Calculated properties

Compound, Space group, Functional, Result
F1 O4 Pb1 Re1, "C2/m, No. 12", r²SCAN+rVV10, mh* at 3° from [101] 1.4 mₑ; hole effective mass along b 2.0 mₑ; mh* at 13° from [101̄] 2.2 mₑ
C₁₄H₁₇IO₃, "P1̄, No. 2", r²SCAN+rVV10, hole band mass in a direction inclined at 25° to [100] 7.6 mₑ; mh* at 9° from [011̄] 19 mₑ
CuCoF₇ (copper cobalt fluoride), "Imma, No. 74", r²SCAN+U, "hole effective mass along b 3.5 mₑ; hole effective mass along the a axis 8.4 mₑ; m*h,∥c 9.9 mₑ"
Fe2 O11 Te4, "P2₁/c, No. 14", r²SCAN+U, hole effective mass along b 1.1 mₑ
Bi2 Cu2 O4 S2 Zr1, "I4/mmm, No. 139", r2SCAN meta-GGA, "basal-plane hole effective mass 0.87 mₑ; m*h,∥c 1.7 mₑ"
O12 Sb4 Zr1, "I4/mmm, No. 139", r2SCAN meta-GGA, "basal-plane hole effective mass 5.7 mₑ; m*h,∥c 4.4 mₑ"
SrCd₂As₂ (strontium cadmium arsenide), "P3̄m1, No. 164", r²SCAN+rVV10, "basal-plane hole effective mass 0.29 mₑ; m*h,∥c 0.63 mₑ"
Cl4 Fr1 O1 V1, "C2, No. 5", r²SCAN+U+rVV10, effective mass of holes at 4° to the c-axis 1.6 mₑ; hole eff. mass (4° from bc-plane normal) 5.3 mₑ; hole effective mass along b 22 mₑ
F1 Na2 O2 Ti1, "C2/m, No. 12", r²SCAN+U, hole effective mass along b 3.7 mₑ; hole effective mass along the a axis 16 mₑ
Na₂SnO₃ (sodium stannate), "C2/m, No. 12", r2SCAN meta-GGA, hole effective mass along the a axis 7.6 mₑ; hole effective mass along b 12 mₑ; effective mass of holes along c* 13 mₑ
Ba₂IrO₄ (barium iridium oxide), "P4/mmm, No. 123", r2SCAN meta-GGA, "basal-plane hole effective mass 9.8 mₑ; m*h,∥c 26 mₑ"
HoCuS2, Pnma, r2SCAN meta-GGA, "hole effective mass along b 0.70 mₑ; m*h,∥c 1.4 mₑ; hole effective mass along the a axis 2.2 mₑ"